| crystal | symmetry | case | method | remark | principal ¹¹⁵In hyperfine value (smallest in size) [MHz] | principal ¹¹⁵In hyperfine value (middle in size) [MHz] | principal ¹¹⁵In hyperfine value (largest in size) [MHz] |
|---|---|---|---|---|---|---|---|
| bixbyite In2O3 | Ia-3 | Ru-for-In substitution (Ru_In), charge +2, spin 3/2, on the In site with 6 O at a mean 2.18 Å, about S6 symmetry, nucleus: In with 6 O at 2.11 to 2.24 Å, 3.85 Å from the atom with the most spin, mean of 6 alike | HSE06 | the isotropic part lacks core polarization | 2.10 | 2.14 | 4.16 |
| monoclinic indium gallium zinc oxide (InGaZnO4) | P2/m | Al–vacancy complex (Al_Ga–V_Ga), Ga and Zn ordered in rows, charge -2, spin 1/2, about Cs symmetry, nucleus: In with 6 O at 2.15 to 2.23 Å, 4.4 Å from the atom with the most spin, mean of 2 alike | HSE06 | the isotropic part lacks core polarization | -10.2 | -11.7 | -11.8 |